Computed values

crystal, symmetry, system, functional, remark, result
triclinic C10H8N2S, #2, -, HSE06+D3(BJ), -, lowest optical phonon frequency at Γ (imaginary shown as negative) 54.25 cm^-1
hexagonal Ti4Al3, #191, -, HSE06, -, lowest optical phonon frequency at Γ (imaginary shown as negative) 154.9 cm^-1
monoclinic Nb2V2Si3, #12, -, PBEsol, -, lowest optical phonon frequency at Γ (imaginary shown as negative) 119.4 cm^-1
hexagonal MnGeN2, #194, -, SevenNet-l3i5 (machine-learned potential), -, lowest optical phonon frequency at Γ (imaginary shown as negative) -153.2 cm^-1
tetragonal ZrTe3, #123, -, PBEsol, -, lowest optical phonon frequency at Γ (imaginary shown as negative) -28.48 cm^-1
orthorhombic AgCuCoSn, #47, "+3% shear, axes [010] and [100]", PET-OMAD-S (machine-learned potential), -, lowest optical phonon frequency at Γ (imaginary shown as negative) 84.74 cm^-1
tetragonal CaTa7O9, #123, -, MACE-MPA-0 (machine-learned potential), -, lowest optical phonon frequency at Γ (imaginary shown as negative) -145.9 cm^-1
rhombohedral LiSc4Ru2, #166, -, PET-OMat-S (machine-learned potential), -, lowest optical phonon frequency at Γ (imaginary shown as negative) 94.08 cm^-1
hexagonal AmI3, #176, -, r2SCAN, doubtful, lowest optical phonon frequency at Γ (imaginary shown as negative) 28.37 cm^-1
orthorhombic TaCoNi2Si5, #44, -, PET-OMat-S (machine-learned potential), -, lowest optical phonon frequency at Γ (imaginary shown as negative) 86.32 cm^-1
tetragonal SrPd2ZnAl, #119, -, PET-OMat-S (machine-learned potential), -, lowest optical phonon frequency at Γ (imaginary shown as negative) 82.91 cm^-1
monoclinic C2N4O4S3, #15, -, PET-OMAD-S+D3(BJ) (machine-learned potential), -, lowest optical phonon frequency at Γ (imaginary shown as negative) 37.67 cm^-1
rhombohedral PbZrN2, #166, -, HSE06, -, lowest optical phonon frequency at Γ (imaginary shown as negative) -120.2 cm^-1
rhombohedral HfHgS2, #166, -, PET-OMAD-S (machine-learned potential), -, lowest optical phonon frequency at Γ (imaginary shown as negative) 17.14 cm^-1
tetragonal MnRu5Al4, #123, -, MACE-MPA-0 (machine-learned potential), -, lowest optical phonon frequency at Γ (imaginary shown as negative) 80.94 cm^-1
triclinic AlSbSSe3, #1, -, MACE-MPA-0+D3(BJ) (machine-learned potential), doubtful: it relaxed to a cell whose proportions differ from the given one's by over 8%, lowest optical phonon frequency at Γ (imaginary shown as negative) 44.23 cm^-1
rhombohedral Hg3ZnSe2Te2, #160, -, PBEsol, -, lowest optical phonon frequency at Γ (imaginary shown as negative) 20.06 cm^-1
tetragonal InSnSb, #107, -, PBEsol, -, lowest optical phonon frequency at Γ (imaginary shown as negative) 62.58 cm^-1
tetragonal CrAu7, #123, -, PET-OMat-S (machine-learned potential), -, lowest optical phonon frequency at Γ (imaginary shown as negative) 52.86 cm^-1
monoclinic Ag2HgSnSTe3, #8, -, PET-OMat-S (machine-learned potential), -, lowest optical phonon frequency at Γ (imaginary shown as negative) 16.03 cm^-1
rhombohedral GdAlH6, #166, -, PET-OMat-S (machine-learned potential), -, lowest optical phonon frequency at Γ (imaginary shown as negative) -161.2 cm^-1
hexagonal ZrAgGa, #189, -, PET-MAD-S 1.6 (machine-learned potential), -, lowest optical phonon frequency at Γ (imaginary shown as negative) 63.49 cm^-1
half-Heusler HfPtPb, -, -, PBEsol, -, lowest optical phonon frequency at Γ (imaginary shown as negative) 131.2 cm^-1; birefringence Δn (n_e − n_o) 0.000
tetragonal Mo2Ag2NiAl3, #99, -, PET-OMat-S (machine-learned potential), -, lowest optical phonon frequency at Γ (imaginary shown as negative) 91.17 cm^-1
C6H7NO3, P21/m, at 1.5 GPa, PET-OMAD-S+D3(BJ) (machine-learned potential), -, lowest optical phonon frequency at Γ (imaginary shown as negative) 54.58 cm^-1
monoclinic Fe2PtCu8, #12, -, PET-OMat-S (machine-learned potential), -, lowest optical phonon frequency at Γ (imaginary shown as negative) 99.66 cm^-1
Pb2MgZnS4, Pm, -, PET-MAD-S 1.6 (machine-learned potential), -, lowest optical phonon frequency at Γ (imaginary shown as negative) 30.53 cm^-1
cubic SrGeF6, #225, -, PBEsol+D3(BJ)-ATM, -, lowest optical phonon frequency at Γ (imaginary shown as negative) -36.66 cm^-1; mean clamped-ion dielectric constant 1.882; directionally averaged long-wavelength refractive index 1.372; birefringence Δn (n_e − n_o) 0.000
rhombohedral La2GeBr2, #166, -, rVV10, -, lowest optical phonon frequency at Γ (imaginary shown as negative) 64.63 cm^-1
hexagonal BaFe2Si, #194, -, MACE-MPA-0 (machine-learned potential), -, lowest optical phonon frequency at Γ (imaginary shown as negative) 42.89 cm^-1
monoclinic CuHgTlTe3, #8, -, LDA, -, lowest optical phonon frequency at Γ (imaginary shown as negative) 28.20 cm^-1
NiSc2S4, Fd-3m, -, PET-OMat-S (machine-learned potential), not the ground state, lowest optical phonon frequency at Γ (imaginary shown as negative) 84.75 cm^-1